{"compound": "otherwise H-passivated Si(001)-(2×1) surface", "system": "band of the antisymmetric Ge-H stretch of GeH3 bonded to Si (4 modes per cell) at the reacting site after the step Ge2H6(g) → GeH3* + GeH3* (at the two atoms of one dimer (bare Si and bare Si)), 2.4 nm² cell", "method": "DFT (PBEsol)", "remark": "the product may have lower forms", "mean length of the stretching bonds [Å]": 1.537}
{"compound": "α-cristobalite SiO2(101) surface with 4.9 NH2/nm²", "system": "band of the antisymmetric N-H stretch of NH2 bonded to Hf and Si (one mode per cell) at the reacting site after the step N-H* + HfCl4 → N-HfCl3* + HCl, 1.6 nm² cell", "method": "rev-vdW-DF2", "remark": "one of several forms of this termination; the product may have lower forms", "mean length of the stretching bonds [Å]": 1.029}
{"compound": "β-Si3N4(0001) surface terminated with 6.0 NH2 and 6.0 NH per nm²", "system": "band of the antisymmetric N-H stretch of weakly hydrogen-bonded NH2 bonded to Hf and Si (one mode per cell) at the reacting site after the step N-H* + Hf(OMe)4 → N-Hf(OMe)3* + MeOH, 1.5 nm² cell", "method": "DFT (PBEsol)", "remark": "the product may have lower forms", "mean length of the stretching bonds [Å]": 1.022}
{"compound": "hydroxylated monoclinic HfO2(-111) with terminal and bridging OH densities of 2.3 and 2.3 nm⁻² respectively", "system": "band of the O-H stretch of hydrogen-bonded OH bonded to two Hf (one mode per cell) at the reacting site after the step O-H* + HfCl4 → O-HfCl3* + HCl, 1.3 nm² cell", "method": "rev-vdW-DF2", "remark": "the product may have lower forms", "mean length of the stretching bonds [Å]": 1.016}